Calculated properties

tetragonal Y4P3Se [I4/mmm, No. 139]
functional: HSE06
calculated band gap: 0.00 eV

cubic Ti4N [Pm-3m, No. 221]
functional: HSE06
calculated band gap: 0.00 eV